Calculated properties

orthorhombic magnesium tin nitride by HSE06 hybrid DFT (remark: doubtful: two programs disagree under PBEsol) → formation energy from the elements -0.36 eV/atom
L21 ScAg₂In, neutral vacancy on the Ag sublattice, 64-atom cell, chemical potentials of the pure elements by r2SCAN meta-GGA → energy of formation 0.56 eV
MgCd5Te6 (R3), neutral Te interstitial, 24-atom cell, from the pure elements by TM (remark: doubtful: it includes the strain energy of another functional's geometry) → energy of formation 1.07 eV
Co1 Rh2 Ti2 Zr1 (#107) by HSE12 (remark: doubtful) → largest on-site spin moment 1.827 Bohr magnetons
Al5 Ni2 Pt2 Ru1 (#99) by DFT-LDA (remark: doubtful: it includes the strain energy of another functional's geometry) → formation energy from the elements -0.82 eV/atom
(101) Mg2 Pt1 surface (#140), film thickness 6.3 Å by PET-OMAD-S (machine-learned potential) → E_surf 1.14 J/m^2
(110) Mo1 V1 surface (#221), film thickness 8.6 Å by r2SCAN meta-GGA → electronic density of states near the Fermi level (within about 0.2 eV) 0.884 states/eV per atom
Li4Si2Se3S3 (P1) by r2SCAN meta-GGA → calculated Eg 2.84 eV